DFT results

Compound & System & Functional & Remark & Result \\
\hline
gaseous CFClBr2⁺ & doublet, rearranged, cation of: dibromochlorofluoromethane & ωB97X-D3(BJ) & - & C-F internuclear distance 1.305 angstrom; C-Cl internuclear distance 1.695 angstrom; minimum interatomic separation between C and Br 1.960 angstrom \\
the Σ33 (225)[1-10] symmetric tilt grain boundary in bcc Mo & - & r2SCAN + Landauer transport & this method missed its lab check; may not be converged & AR 0.744 fΩ m²; average probability of electron reflection 47.4 %; G/A (Landauer) 0.6376 ×10¹⁵ S/m² \\
aqueous conversion of [Ni(C2F3O2)(H2O)5]⁺ (octahedral, triplet, ligand bound by 1 carboxyl O) to [Ni(C2F3O2)(H2O)4]⁺ (octahedral, triplet, ligand bound by 2 carboxyl O) & balanced by liquid water; ligand, in any protonation state: trifluoroacetate & PBE0-D3(BJ)/SMD//B3LYP-D4 with no outer waters & not checked against measurements & change in standard Gibbs free energy at 25 °C 20.8 kJ/mol \\
clean monoclinic HfO2(-111) slab & surface O atom (bonded to 2 Hf, and to Si of the adsorbate; 0.1 Å above the adsorbate-free surface's top heavy atom) beside reacted SiMe2(NMe2)2 (split into C4H12NSi (on Hf and O) and C2H6N (on Hf)), 0.76 nm⁻² coverage & r2SCAN on r2SCAN+rVV10 geometries & other products may be lower & Bader effective charge of oxygen in the ground state -1.50 e; O Bader charge (core-hole state, incl. hole charge) -0.88 e \\